Relaxed structures from a DFT study of F at the coincidence interface of Mo(110) with two sheets of graphene

They can include metastable forms and reference structures, such as a clean host or a free molecule. Learned potentials proposed many of the starting structures, and made any amorphous part.

A slab (C88Mo96), relaxed in r2SCAN+rVV10 with the first 60 atoms held:
184
Lattice="1.8149 10.2666 0 -9.9819 5.1333 0 0 0 30.06" pbc="T T F"
C -5.473 10.73 9.573
C -4.086 11.024 9.614
C -4.894 8.398 9.722
C -5.863 9.403 9.737
C -6.439 11.729 9.739
C -3.52 8.694 9.757
C -3.122 10.023 9.778
C -3.699 12.345 9.825
C -6.036 13.057 9.795
C -4.665 13.352 9.801
C -5.284 7.086 10
C -2.564 7.698 10.038
C -6.088 4.4 10.062
C -4.325 6.07 10.112
C -2.96 6.374 10.145
C -7.204 9.109 10.107
C -1.772 10.313 10.148
C -7.791 11.437 10.077
C -6.99 14.052 10.092
C -4.173 2.376 10.19
C -4.732 4.732 10.185
C -8.411 5.111 10.191
C -7.046 5.419 10.156
C -6.639 6.76 10.165
C 1.209 7.289 10.248
C -1.184 7.99 10.241
C -8.188 10.099 10.226
C -3.769 3.719 10.337
C -2.386 4.034 10.342
C 0.404 4.656 10.347
C -1.989 5.363 10.343
C -0.193 6.996 10.321
C -8.987 7.451 10.337
C -7.604 7.77 10.289
C -0.783 9.329 10.274
C -1.373 11.651 10.318
C -8.371 13.761 10.276
C -1.795 1.696 10.385
C 0.005 3.324 10.447
C -0.593 5.658 10.414
C -9.383 6.122 10.379
C 0.618 9.624 10.358
C -0.797 0.695 10.466
C -1.396 3.029 10.454
Mo -7.962 4.524 12.527
Mo -5.227 4.489 12.514
Mo -3.43 7.044 12.519
Mo -6.158 7.075 12.505
Mo -7.042 9.609 12.515
Mo -7.939 12.18 12.54
Mo -2.529 12.222 12.538
Mo -1.604 1.899 12.626
Mo -2.489 4.467 12.597
Mo 0.206 4.518 12.61
Mo -8.897 7.095 12.6
Mo -0.707 7.073 12.592
Mo -4.327 9.641 12.594
Mo -1.64 9.649 12.56
Mo 1.114 9.608 12.604
Mo -5.234 12.199 12.589
C -4.349 9.809 6.487
C -2.974 10.117 6.549
C -6.705 10.508 6.547
C -5.33 10.816 6.475
C -4.926 12.147 6.539
C -4.752 8.48 6.576
C -1.997 9.111 6.622
C -2.573 11.445 6.65
C -7.682 11.515 6.609
C -3.554 12.451 6.643
C -7.28 12.845 6.63
C -5.906 13.151 6.625
C 0.93 6.075 6.727
C -0.049 7.082 6.731
C -3.773 7.476 6.675
C -2.399 7.781 6.669
C -6.124 8.176 6.675
C 0.352 8.411 6.722
C -7.104 9.182 6.669
C -0.626 9.418 6.721
C -8.256 13.85 6.737
C -4.97 3.508 6.792
C -7.32 4.209 6.762
C -5.948 4.515 6.808
C 0.53 4.75 6.849
C -5.546 5.845 6.829
C -4.173 6.152 6.81
C -1.422 6.777 6.771
C -6.523 6.852 6.811
C -8.471 8.878 6.837
C -0.226 10.743 6.834
C -1.207 11.749 6.824
C -0.668 0.78 6.929
C -2.622 2.808 6.944
C -3.6 3.815 6.907
C -3.197 5.146 6.9
C -8.297 5.214 6.861
C -1.823 5.452 6.892
C -7.895 6.544 6.897
C -8.873 7.551 6.942
C -7.856 15.175 6.854
C -0.265 2.11 6.996
C -1.247 3.116 7.004
C -0.843 4.446 6.951
Mo -6.164 3.214 14.708
Mo -3.448 3.212 14.74
Mo -7.05 5.777 14.701
Mo -4.333 5.789 14.698
Mo -2.514 8.336 14.733
Mo 0.204 8.344 14.741
Mo -7.936 8.355 14.732
Mo -5.224 8.352 14.702
Mo -8.848 10.924 14.735
Mo -6.143 10.928 14.714
Mo -3.435 10.903 14.725
Mo -0.724 10.903 14.748
Mo -7.06 13.487 14.734
Mo -0.7 3.216 14.78
Mo -9.772 5.779 14.768
Mo -1.611 5.782 14.761
Mo -1.617 1.932 16.973
Mo -7.956 4.494 16.957
Mo -5.246 4.502 16.956
Mo -2.527 4.503 16.963
Mo 0.213 4.497 16.97
Mo -8.859 7.061 16.963
Mo -6.142 7.062 16.954
Mo -3.431 7.068 16.956
Mo -0.699 7.061 16.97
Mo -7.048 9.63 16.961
Mo -4.336 9.631 16.953
Mo -1.615 9.628 16.967
Mo 1.108 9.633 16.971
Mo -7.958 12.2 16.965
Mo -5.239 12.197 16.955
Mo -2.525 12.2 16.965
Mo -6.15 3.217 19.193
Mo -3.43 3.215 19.194
Mo -0.703 3.214 19.191
Mo -9.776 5.781 19.192
Mo -7.054 5.781 19.192
Mo -4.334 5.781 19.192
Mo -1.612 5.781 19.191
Mo -7.958 8.347 19.193
Mo -5.239 8.346 19.191
Mo -2.521 8.348 19.19
Mo 0.204 8.347 19.197
Mo -8.867 10.913 19.197
Mo -6.145 10.913 19.191
Mo -3.429 10.915 19.192
Mo -0.707 10.915 19.198
Mo -7.054 13.48 19.191
Mo -1.611 1.93 21.427
Mo -7.963 4.499 21.427
Mo -5.242 4.497 21.426
Mo -2.519 4.496 21.427
Mo 0.204 4.498 21.426
Mo -8.87 7.065 21.427
Mo -6.147 7.064 21.426
Mo -3.426 7.062 21.426
Mo -0.704 7.065 21.428
Mo -7.054 9.628 21.426
Mo -4.333 9.63 21.425
Mo -1.612 9.631 21.428
Mo 1.112 9.63 21.428
Mo -7.962 12.196 21.428
Mo -5.242 12.198 21.426
Mo -2.52 12.199 21.427
Mo -6.149 3.214 23.557
Mo -3.427 3.215 23.555
Mo -0.704 3.214 23.556
Mo -9.779 5.781 23.556
Mo -7.057 5.779 23.556
Mo -4.333 5.782 23.556
Mo -1.611 5.78 23.555
Mo -7.963 8.346 23.555
Mo -5.24 8.347 23.557
Mo -2.52 8.348 23.556
Mo 0.204 8.347 23.555
Mo -8.87 10.912 23.555
Mo -6.147 10.913 23.556
Mo -3.428 10.914 23.556
Mo -0.705 10.915 23.555
Mo -7.054 13.479 23.557

A slab (C88FMo96), relaxed in r2SCAN+rVV10 with the first 60 atoms held:
185
Lattice="1.8149 10.2666 0 -9.9819 5.1333 0 0 0 30.06" pbc="T T F"
C -5.473 10.73 9.573
C -4.086 11.024 9.614
C -4.894 8.398 9.722
C -5.863 9.403 9.737
C -6.438 11.729 9.739
C -3.52 8.694 9.757
C -3.122 10.023 9.778
C -3.699 12.345 9.825
C -6.036 13.057 9.795
C -4.665 13.352 9.801
C -5.284 7.086 10
C -2.564 7.698 10.038
C -6.088 4.4 10.061
C -4.325 6.07 10.112
C -2.96 6.374 10.145
C -7.204 9.109 10.107
C -1.772 10.313 10.148
C -7.791 11.437 10.077
C -6.99 14.052 10.092
C -4.173 2.376 10.19
C -4.732 4.732 10.185
C -8.411 5.111 10.191
C -7.046 5.419 10.156
C -6.639 6.76 10.165
C 1.209 7.289 10.248
C -1.184 7.99 10.241
C -8.188 10.099 10.226
C -3.769 3.719 10.337
C -2.386 4.034 10.342
C 0.403 4.657 10.347
C -1.989 5.363 10.343
C -0.193 6.996 10.321
C -8.987 7.451 10.337
C -7.604 7.77 10.289
C -0.783 9.33 10.274
C -1.373 11.651 10.318
C -8.371 13.76 10.276
C -1.795 1.696 10.385
C 0.005 3.324 10.447
C -0.593 5.658 10.414
C -9.383 6.122 10.379
C 0.618 9.624 10.358
C -0.797 0.695 10.466
C -1.396 3.029 10.454
Mo -7.962 4.524 12.526
Mo -5.227 4.489 12.514
Mo -3.43 7.044 12.519
Mo -6.158 7.075 12.505
Mo -7.042 9.609 12.515
Mo -7.939 12.18 12.54
Mo -2.529 12.222 12.537
Mo -1.604 1.899 12.626
Mo -2.489 4.467 12.597
Mo 0.206 4.518 12.61
Mo -8.897 7.095 12.6
Mo -0.707 7.073 12.592
Mo -4.327 9.641 12.594
Mo -1.64 9.649 12.56
Mo 1.114 9.608 12.603
Mo -5.235 12.199 12.588
C -4.304 9.813 6.487
C -6.66 10.513 6.537
C -5.285 10.821 6.472
C -4.882 12.151 6.541
C -4.707 8.485 6.573
C -1.953 9.115 6.626
C -2.93 10.122 6.555
C -7.638 11.52 6.598
C -3.51 12.455 6.65
C -7.235 12.85 6.624
C -5.861 13.156 6.623
C 0.974 6.08 6.716
C -0.005 7.086 6.725
C -3.729 7.481 6.674
C -2.355 7.786 6.669
C -6.08 8.181 6.667
C 0.397 8.415 6.719
C -7.06 9.186 6.657
C -0.582 9.422 6.724
C -2.529 11.449 6.658
C -8.212 13.854 6.733
C -4.926 3.512 6.798
C -7.276 4.213 6.762
C -5.904 4.519 6.81
C 0.574 4.755 6.838
C -5.502 5.849 6.828
C -4.129 6.157 6.809
C -1.378 6.781 6.767
C -6.479 6.857 6.806
C -8.427 8.883 6.826
C -0.182 10.747 6.838
C -1.163 11.753 6.832
C -0.624 0.785 6.93
C -2.577 2.813 6.948
C -3.556 3.82 6.912
C -0.798 4.451 6.945
C -8.252 5.218 6.859
C -3.153 5.151 6.901
C -1.779 5.456 6.889
C -7.85 6.548 6.892
C -8.828 7.556 6.935
C -7.811 15.179 6.852
C -0.221 2.114 6.994
C -1.202 3.121 7.003
Mo -6.165 3.214 14.707
Mo -3.446 3.212 14.74
Mo -7.05 5.778 14.701
Mo -4.333 5.788 14.698
Mo -2.514 8.336 14.732
Mo 0.204 8.344 14.742
Mo -7.935 8.354 14.732
Mo -5.224 8.353 14.702
Mo -8.848 10.924 14.734
Mo -6.144 10.928 14.714
Mo -3.434 10.904 14.724
Mo -0.722 10.903 14.747
Mo -7.059 13.488 14.734
Mo -0.7 3.216 14.781
Mo -9.771 5.779 14.769
Mo -1.61 5.782 14.761
Mo -1.614 1.931 16.973
Mo -7.957 4.494 16.96
Mo -5.244 4.502 16.954
Mo -2.525 4.502 16.963
Mo 0.213 4.495 16.971
Mo -8.86 7.062 16.964
Mo -6.144 7.062 16.954
Mo -3.429 7.069 16.953
Mo -0.698 7.06 16.966
Mo -7.049 9.631 16.961
Mo -4.336 9.631 16.952
Mo -1.614 9.63 16.965
Mo 1.109 9.634 16.972
Mo -7.958 12.199 16.966
Mo -5.238 12.198 16.952
Mo -2.525 12.2 16.962
Mo -6.148 3.217 19.19
Mo -3.425 3.213 19.188
Mo -0.696 3.212 19.199
Mo -9.777 5.783 19.198
Mo -7.054 5.782 19.194
Mo -4.336 5.782 19.186
Mo -1.609 5.781 19.19
Mo -7.959 8.347 19.199
Mo -5.237 8.345 19.188
Mo -2.52 8.347 19.184
Mo 0.206 8.351 19.195
Mo -8.867 10.915 19.194
Mo -6.149 10.914 19.191
Mo -3.429 10.916 19.188
Mo -0.707 10.915 19.195
Mo -7.052 13.48 19.188
Mo -1.601 1.932 21.444
Mo -7.96 4.494 21.425
Mo -5.237 4.494 21.414
Mo -2.521 4.501 21.406
Mo 0.21 4.49 21.442
Mo -6.143 7.064 21.425
Mo -3.423 7.067 21.425
Mo -0.706 7.068 21.42
Mo -7.045 9.624 21.422
Mo -4.332 9.63 21.416
Mo -1.609 9.636 21.424
Mo 1.118 9.624 21.428
Mo -7.966 12.195 21.429
Mo -5.242 12.194 21.424
Mo -2.519 12.202 21.418
Mo -8.863 7.061 21.452
Mo -6.98 5.731 23.55
Mo -2.512 8.353 23.547
Mo -8.863 10.942 23.534
Mo -6.141 10.891 23.55
Mo -0.72 10.91 23.539
Mo -6.15 3.198 23.558
Mo -3.407 3.206 23.555
Mo -0.773 3.268 23.578
Mo -9.735 5.737 23.594
Mo -4.308 5.772 23.552
Mo -1.596 5.772 23.557
Mo -7.916 8.313 23.597
Mo -5.276 8.348 23.562
Mo 0.194 8.364 23.553
Mo -3.436 10.908 23.553
Mo -7.053 13.506 23.557
F -9.483 7.511 25.035

A slab (C88FMo96), relaxed in r2SCAN+rVV10 with the first 60 atoms held:
185
Lattice="1.8149 10.2666 0 -9.9819 5.1333 0 0 0 30.06" pbc="T T F"
C -5.473 10.73 9.573
C -4.086 11.024 9.614
C -4.894 8.398 9.722
C -5.863 9.403 9.737
C -6.438 11.729 9.739
C -3.52 8.694 9.757
C -3.122 10.023 9.778
C -3.699 12.345 9.825
C -6.036 13.057 9.795
C -4.665 13.352 9.801
C -5.284 7.086 10
C -2.564 7.698 10.038
C -6.088 4.4 10.061
C -4.325 6.07 10.112
C -2.96 6.374 10.145
C -7.204 9.109 10.107
C -1.772 10.313 10.148
C -7.791 11.437 10.077
C -6.99 14.052 10.092
C -4.173 2.376 10.19
C -4.732 4.732 10.185
C -8.411 5.111 10.191
C -7.046 5.419 10.156
C -6.639 6.76 10.165
C 1.209 7.289 10.248
C -1.184 7.99 10.241
C -8.188 10.099 10.226
C -3.769 3.719 10.337
C -2.386 4.034 10.342
C 0.403 4.657 10.347
C -1.989 5.363 10.343
C -0.193 6.996 10.321
C -8.987 7.451 10.337
C -7.604 7.77 10.289
C -0.783 9.33 10.274
C -1.373 11.651 10.318
C -8.371 13.76 10.276
C -1.795 1.696 10.385
C 0.005 3.324 10.447
C -0.593 5.658 10.414
C -9.383 6.122 10.379
C 0.618 9.624 10.358
C -0.797 0.695 10.466
C -1.396 3.029 10.454
Mo -7.962 4.524 12.526
Mo -5.227 4.489 12.514
Mo -3.43 7.044 12.519
Mo -6.158 7.075 12.505
Mo -7.042 9.609 12.515
Mo -7.939 12.18 12.54
Mo -2.529 12.222 12.537
Mo -1.604 1.899 12.626
Mo -2.489 4.467 12.597
Mo 0.206 4.518 12.61
Mo -8.897 7.095 12.6
Mo -0.707 7.073 12.592
Mo -4.327 9.641 12.594
Mo -1.64 9.649 12.56
Mo 1.114 9.608 12.603
Mo -5.235 12.199 12.588
C -4.225 9.476 6.509
C -5.205 10.483 6.477
C -4.801 11.814 6.513
C -4.627 8.148 6.61
C -1.873 8.778 6.647
C -2.85 9.784 6.563
C -6.58 10.175 6.557
C -2.449 11.113 6.636
C -7.558 11.182 6.609
C -3.428 12.119 6.613
C -7.155 12.512 6.605
C -5.781 12.819 6.583
C -7.196 3.877 6.712
C -3.649 7.145 6.715
C -2.275 7.45 6.71
C -5.999 7.844 6.696
C 0.477 8.078 6.722
C -6.979 8.85 6.686
C -0.502 9.084 6.723
C -8.927 10.876 6.743
C -8.132 13.517 6.71
C -4.845 3.176 6.759
C -5.823 4.183 6.772
C -8.172 4.881 6.817
C -5.422 5.511 6.821
C -4.049 5.819 6.828
C -1.298 6.445 6.806
C -6.399 6.519 6.81
C 0.075 6.749 6.753
C -8.347 8.546 6.847
C -0.101 10.411 6.813
C -1.082 11.417 6.803
C -7.731 14.843 6.813
C -0.543 0.448 6.896
C -2.497 2.476 6.923
C -3.476 3.482 6.89
C 0.655 4.418 6.865
C -3.073 4.813 6.91
C -1.699 5.119 6.915
C -7.771 6.21 6.875
C -8.748 7.217 6.93
C -0.141 1.776 6.974
C -1.122 2.783 6.993
C -0.718 4.113 6.961
Mo -6.164 3.214 14.709
Mo -3.448 3.212 14.739
Mo -7.05 5.778 14.701
Mo -4.333 5.79 14.698
Mo -2.513 8.336 14.733
Mo 0.204 8.344 14.74
Mo -7.936 8.355 14.733
Mo -5.224 8.352 14.702
Mo -8.848 10.924 14.736
Mo -6.143 10.928 14.714
Mo -3.435 10.903 14.723
Mo -0.723 10.904 14.748
Mo -7.059 13.488 14.734
Mo -0.699 3.215 14.78
Mo -9.771 5.779 14.768
Mo -1.61 5.782 14.759
Mo -1.615 1.932 16.972
Mo -7.956 4.495 16.959
Mo -5.247 4.503 16.957
Mo -2.526 4.503 16.962
Mo 0.216 4.496 16.971
Mo -8.857 7.06 16.964
Mo -6.144 7.063 16.955
Mo -3.432 7.068 16.955
Mo -0.697 7.061 16.97
Mo -7.048 9.629 16.962
Mo -4.336 9.631 16.951
Mo -1.615 9.628 16.965
Mo 1.11 9.633 16.969
Mo -7.957 12.199 16.963
Mo -5.239 12.198 16.953
Mo -2.526 12.2 16.964
Mo -6.15 3.216 19.191
Mo -3.429 3.218 19.188
Mo -0.699 3.214 19.188
Mo -9.775 5.78 19.192
Mo -7.056 5.784 19.201
Mo -4.336 5.781 19.189
Mo -1.611 5.779 19.185
Mo -7.955 8.345 19.202
Mo -5.239 8.347 19.192
Mo -2.52 8.348 19.187
Mo 0.205 8.346 19.192
Mo -8.865 10.914 19.196
Mo -6.142 10.912 19.191
Mo -3.428 10.916 19.187
Mo -0.706 10.915 19.195
Mo -7.055 13.482 19.191
Mo -1.615 1.936 21.412
Mo -7.956 4.495 21.431
Mo -5.246 4.497 21.42
Mo -2.518 4.497 21.416
Mo 0.21 4.498 21.42
Mo -8.861 7.066 21.447
Mo -6.154 7.063 21.445
Mo -3.421 7.057 21.412
Mo -0.699 7.066 21.427
Mo -7.059 9.633 21.43
Mo -4.333 9.627 21.43
Mo -1.611 9.632 21.424
Mo 1.113 9.633 21.433
Mo -7.96 12.196 21.426
Mo -5.242 12.198 21.423
Mo -2.523 12.198 21.425
Mo -3.428 3.216 23.547
Mo -0.71 3.21 23.547
Mo -9.831 5.759 23.523
Mo -4.325 5.787 23.547
Mo -1.607 5.78 23.547
Mo 0.197 8.342 23.55
Mo -5.187 8.368 23.524
Mo -6.143 10.919 23.549
Mo -3.419 10.92 23.55
Mo -7.056 13.474 23.549
Mo -6.159 3.239 23.562
Mo -6.993 5.767 23.623
Mo -2.511 8.346 23.559
Mo -8.024 8.358 23.621
Mo -8.858 10.888 23.56
Mo -0.712 10.918 23.557
F -7.52 7.056 25.224

A slab (C88FMo96), relaxed in r2SCAN+rVV10 with the first 60 atoms held:
185
Lattice="1.8149 10.2666 0 -9.9819 5.1333 0 0 0 30.06" pbc="T T F"
C -5.473 10.73 9.573
C -4.086 11.024 9.614
C -4.894 8.398 9.722
C -5.863 9.403 9.737
C -6.438 11.729 9.739
C -3.52 8.694 9.757
C -3.122 10.023 9.778
C -3.699 12.345 9.825
C -6.036 13.057 9.795
C -4.665 13.352 9.801
C -5.284 7.086 10
C -2.564 7.698 10.038
C -6.088 4.4 10.061
C -4.325 6.07 10.112
C -2.96 6.374 10.145
C -7.204 9.109 10.107
C -1.772 10.313 10.148
C -7.791 11.437 10.077
C -6.99 14.052 10.092
C -4.173 2.376 10.19
C -4.732 4.732 10.185
C -8.411 5.111 10.191
C -7.046 5.419 10.156
C -6.639 6.76 10.165
C 1.209 7.289 10.248
C -1.184 7.99 10.241
C -8.188 10.099 10.226
C -3.769 3.719 10.337
C -2.386 4.034 10.342
C 0.403 4.657 10.347
C -1.989 5.363 10.343
C -0.193 6.996 10.321
C -8.987 7.451 10.337
C -7.604 7.77 10.289
C -0.783 9.33 10.274
C -1.373 11.651 10.318
C -8.371 13.76 10.276
C -1.795 1.696 10.385
C 0.005 3.324 10.447
C -0.593 5.658 10.414
C -9.383 6.122 10.379
C 0.618 9.624 10.358
C -0.797 0.695 10.466
C -1.396 3.029 10.454
Mo -7.962 4.524 12.526
Mo -5.227 4.489 12.514
Mo -3.43 7.044 12.519
Mo -6.158 7.075 12.505
Mo -7.042 9.609 12.515
Mo -7.939 12.18 12.54
Mo -2.529 12.222 12.537
Mo -1.604 1.899 12.626
Mo -2.489 4.467 12.597
Mo 0.206 4.518 12.61
Mo -8.897 7.095 12.6
Mo -0.707 7.073 12.592
Mo -4.327 9.641 12.594
Mo -1.64 9.649 12.56
Mo 1.114 9.608 12.603
Mo -5.235 12.199 12.588
C -4.759 8.891 6.537
C -4.356 10.221 6.467
C -2.981 10.53 6.543
C -6.712 10.921 6.529
C -5.337 11.229 6.472
C -3.78 7.887 6.63
C -2.406 8.193 6.627
C -6.132 8.587 6.641
C -2.003 9.523 6.603
C -7.113 9.593 6.637
C -7.689 11.928 6.6
C -4.934 12.558 6.567
C 0.922 6.487 6.7
C -1.43 7.188 6.729
C -0.056 7.494 6.705
C 0.345 8.823 6.72
C -0.634 9.829 6.723
C -2.581 11.856 6.67
C -3.562 12.861 6.676
C -7.287 13.257 6.652
C -5.913 13.562 6.664
C -3.03 1.893 6.847
C -4.978 3.919 6.821
C -7.328 4.619 6.806
C -5.955 4.927 6.836
C 0.522 5.161 6.818
C -5.553 6.257 6.822
C -4.18 6.564 6.778
C -6.531 7.264 6.798
C -8.479 9.29 6.812
C -8.263 14.261 6.761
C -3.607 4.227 6.915
C -0.85 4.858 6.926
C -9.678 5.32 6.89
C -8.304 5.625 6.898
C -3.204 5.558 6.877
C -1.83 5.863 6.856
C -7.901 6.957 6.907
C -8.88 7.964 6.94
C -0.234 11.154 6.855
C -0.676 1.192 6.956
C -0.272 2.522 7.008
C -2.629 3.22 6.957
C -1.254 3.529 7.004
Mo -6.165 3.214 14.707
Mo -3.446 3.212 14.74
Mo -7.05 5.779 14.701
Mo -4.333 5.788 14.698
Mo -2.514 8.336 14.732
Mo 0.204 8.344 14.742
Mo -7.935 8.355 14.732
Mo -5.224 8.353 14.702
Mo -8.848 10.924 14.734
Mo -6.144 10.928 14.714
Mo -3.434 10.904 14.724
Mo -0.723 10.903 14.747
Mo -7.059 13.488 14.734
Mo -0.7 3.216 14.781
Mo -9.771 5.779 14.769
Mo -1.61 5.782 14.761
Mo -1.614 1.932 16.973
Mo -7.957 4.495 16.96
Mo -5.244 4.503 16.954
Mo -2.525 4.502 16.964
Mo 0.213 4.495 16.971
Mo -8.86 7.062 16.964
Mo -6.144 7.062 16.954
Mo -3.429 7.069 16.953
Mo -0.698 7.06 16.966
Mo -7.049 9.631 16.961
Mo -4.336 9.631 16.952
Mo -1.614 9.63 16.966
Mo 1.109 9.634 16.972
Mo -7.958 12.199 16.966
Mo -5.238 12.198 16.952
Mo -2.525 12.2 16.962
Mo -6.148 3.217 19.19
Mo -3.426 3.214 19.189
Mo -0.697 3.212 19.199
Mo -9.777 5.783 19.198
Mo -7.054 5.783 19.194
Mo -4.336 5.782 19.186
Mo -1.609 5.781 19.19
Mo -7.959 8.347 19.199
Mo -5.237 8.345 19.189
Mo -2.52 8.347 19.185
Mo 0.206 8.351 19.195
Mo -8.867 10.915 19.194
Mo -6.149 10.914 19.191
Mo -3.429 10.917 19.188
Mo -0.707 10.915 19.195
Mo -7.052 13.48 19.188
Mo -1.601 1.932 21.444
Mo -7.96 4.494 21.425
Mo -5.238 4.495 21.415
Mo -2.521 4.501 21.406
Mo 0.21 4.491 21.442
Mo -6.143 7.064 21.425
Mo -3.423 7.067 21.425
Mo -0.706 7.068 21.42
Mo -7.045 9.625 21.422
Mo -4.332 9.63 21.417
Mo -1.609 9.637 21.424
Mo 1.118 9.624 21.428
Mo -7.966 12.195 21.429
Mo -5.242 12.194 21.424
Mo -2.519 12.203 21.418
Mo -8.863 7.061 21.452
Mo -6.98 5.731 23.55
Mo -2.512 8.353 23.547
Mo -8.863 10.942 23.534
Mo -6.142 10.891 23.55
Mo -0.72 10.91 23.539
Mo -6.15 3.198 23.558
Mo -3.407 3.206 23.555
Mo -0.774 3.269 23.579
Mo -9.735 5.738 23.594
Mo -4.308 5.772 23.552
Mo -1.596 5.773 23.557
Mo -7.916 8.313 23.597
Mo -5.276 8.348 23.563
Mo 0.194 8.364 23.553
Mo -3.436 10.908 23.553
Mo -7.053 13.506 23.558
F -9.481 7.511 25.035

A slab (C88FMo96), relaxed in r2SCAN+rVV10 with the first 60 atoms held:
185
Lattice="1.8149 10.2666 0 -9.9819 5.1333 0 0 0 30.06" pbc="T T F"
C -5.473 10.73 9.573
C -4.086 11.024 9.614
C -4.894 8.398 9.722
C -5.863 9.403 9.737
C -6.438 11.729 9.739
C -3.52 8.694 9.757
C -3.122 10.023 9.778
C -3.699 12.345 9.825
C -6.036 13.057 9.795
C -4.665 13.352 9.801
C -5.284 7.086 10
C -2.564 7.698 10.038
C -6.088 4.4 10.061
C -4.325 6.07 10.112
C -2.96 6.374 10.145
C -7.204 9.109 10.107
C -1.772 10.313 10.148
C -7.791 11.437 10.077
C -6.99 14.052 10.092
C -4.173 2.376 10.19
C -4.732 4.732 10.185
C -8.411 5.111 10.191
C -7.046 5.419 10.156
C -6.639 6.76 10.165
C 1.209 7.289 10.248
C -1.184 7.99 10.241
C -8.188 10.099 10.226
C -3.769 3.719 10.337
C -2.386 4.034 10.342
C 0.403 4.657 10.347
C -1.989 5.363 10.343
C -0.193 6.996 10.321
C -8.987 7.451 10.337
C -7.604 7.77 10.289
C -0.783 9.33 10.274
C -1.373 11.651 10.318
C -8.371 13.76 10.276
C -1.795 1.696 10.385
C 0.005 3.324 10.447
C -0.593 5.658 10.414
C -9.383 6.122 10.379
C 0.618 9.624 10.358
C -0.797 0.695 10.466
C -1.396 3.029 10.454
Mo -7.962 4.524 12.526
Mo -5.227 4.489 12.514
Mo -3.43 7.044 12.519
Mo -6.158 7.075 12.505
Mo -7.042 9.609 12.515
Mo -7.939 12.18 12.54
Mo -2.529 12.222 12.537
Mo -1.604 1.899 12.626
Mo -2.489 4.467 12.597
Mo 0.206 4.518 12.61
Mo -8.897 7.095 12.6
Mo -0.707 7.073 12.592
Mo -4.327 9.641 12.594
Mo -1.64 9.649 12.56
Mo 1.114 9.608 12.603
Mo -5.235 12.199 12.588
F -5.446 10.702 4.584
C -5.393 10.699 6.093
C -4.391 9.68 6.428
C -3.032 9.996 6.533
C -6.775 10.387 6.503
C -4.977 12.039 6.473
C -4.8 8.372 6.609
C -2.623 11.33 6.616
C -7.736 11.392 6.616
C -3.617 12.332 6.627
C -7.336 12.73 6.62
C -5.953 13.028 6.616
C -6.177 8.06 6.711
C -2.052 8.993 6.669
C -7.156 9.075 6.704
C -5.029 3.386 6.835
C -7.374 4.086 6.803
C 0.879 5.957 6.8
C -0.102 6.964 6.81
C -3.826 7.364 6.762
C -2.453 7.664 6.75
C 0.298 8.293 6.769
C -0.68 9.3 6.758
C -0.28 10.627 6.848
C -1.267 11.63 6.823
C -8.306 13.728 6.756
C -6.003 4.396 6.864
C 0.478 4.633 6.933
C -8.349 5.095 6.907
C -5.6 5.728 6.904
C -4.229 6.038 6.902
C -6.574 6.743 6.873
C -1.475 6.659 6.865
C -8.521 8.765 6.916
C -7.909 15.059 6.884
C -0.722 0.662 6.957
C -0.317 1.992 7.046
C -2.677 2.69 6.979
C -3.658 3.695 6.964
C -0.898 4.328 7.035
C -3.254 5.028 6.986
C -1.878 5.333 6.985
C -7.947 6.426 6.959
C -8.924 7.434 7.01
C -1.303 2.997 7.061
Mo -6.164 3.215 14.708
Mo -3.447 3.211 14.74
Mo -7.05 5.778 14.701
Mo -4.333 5.789 14.698
Mo -2.513 8.337 14.733
Mo 0.204 8.344 14.741
Mo -7.935 8.355 14.732
Mo -5.224 8.352 14.702
Mo -8.848 10.924 14.735
Mo -6.142 10.928 14.715
Mo -3.435 10.903 14.725
Mo -0.723 10.903 14.748
Mo -7.059 13.487 14.735
Mo -0.7 3.216 14.78
Mo -9.772 5.779 14.768
Mo -1.61 5.783 14.761
Mo -1.616 1.932 16.972
Mo -7.956 4.494 16.957
Mo -5.245 4.502 16.955
Mo -2.527 4.503 16.963
Mo 0.213 4.498 16.969
Mo -8.859 7.061 16.963
Mo -6.142 7.062 16.954
Mo -3.431 7.068 16.956
Mo -0.698 7.061 16.969
Mo -7.048 9.631 16.96
Mo -4.335 9.632 16.953
Mo -1.615 9.628 16.966
Mo 1.109 9.633 16.971
Mo -7.958 12.2 16.964
Mo -5.238 12.197 16.955
Mo -2.525 12.2 16.964
Mo -6.149 3.217 19.192
Mo -3.429 3.216 19.193
Mo -0.702 3.215 19.19
Mo -9.775 5.781 19.191
Mo -7.054 5.782 19.192
Mo -4.333 5.781 19.191
Mo -1.611 5.781 19.19
Mo -7.958 8.348 19.193
Mo -5.238 8.346 19.191
Mo -2.52 8.349 19.189
Mo 0.205 8.348 19.196
Mo -8.866 10.914 19.197
Mo -6.144 10.914 19.19
Mo -3.428 10.916 19.191
Mo -0.706 10.915 19.198
Mo -7.053 13.481 19.19
Mo -1.61 1.931 21.426
Mo -7.962 4.5 21.426
Mo -5.241 4.498 21.426
Mo -2.518 4.497 21.426
Mo 0.205 4.499 21.426
Mo -8.87 7.066 21.427
Mo -6.146 7.064 21.425
Mo -3.426 7.063 21.425
Mo -0.703 7.066 21.427
Mo -7.054 9.629 21.426
Mo -4.332 9.631 21.425
Mo -1.611 9.632 21.427
Mo 1.113 9.63 21.428
Mo -7.962 12.197 21.427
Mo -5.241 12.199 21.425
Mo -2.519 12.2 21.426
Mo -6.148 3.215 23.556
Mo -3.425 3.216 23.554
Mo -0.703 3.215 23.555
Mo -9.778 5.782 23.555
Mo -7.056 5.78 23.556
Mo -4.332 5.783 23.555
Mo -1.61 5.781 23.555
Mo -7.962 8.347 23.554
Mo -5.239 8.347 23.556
Mo -2.519 8.349 23.555
Mo 0.205 8.348 23.555
Mo -8.869 10.913 23.554
Mo -6.146 10.914 23.555
Mo -3.427 10.915 23.555
Mo -0.704 10.916 23.554
Mo -7.053 13.48 23.556
